Computed values

gas-phase reaction MoEt5 → MoHEt4 + C2H4
functional: r²SCAN-D4//PBE0-D3(BJ)
remark: not checked against measurements
activation enthalpy at 298 K (one step): 102.0 kJ/mol

protonolysis reaction SiH2Cl2(g) + CH3CH(CH3)OH(g) → SiHCl2OCH(CH3)2(g) + H2(g)
functional: ωB97M-V//ωB97X-D3(BJ)
remark: this method missed its lab check on activation energies
activation enthalpy at 298 K (from separated reactants, singlet path): 101.2 kJ/mol

bimolecular gas-phase exchange MoOF4 + SiH2Cl2 → MoOClF3 + SiH2ClF
functional: ωB97M-V//ωB97X-D3(BJ)
remark: not checked against measurements
activation enthalpy at 298 K (from separated reactants, singlet path): 47.3 kJ/mol

the gas-phase protolysis RuCp2 + CH3OH → Ru(CH3O)Cp + CpH
functional: ωB97M-V//ωB97X-D3(BJ)
remark: this method missed its lab check on activation energies; the saddle lies below the separated products
activation enthalpy at 298 K (from separated reactants, singlet path): 204.0 kJ/mol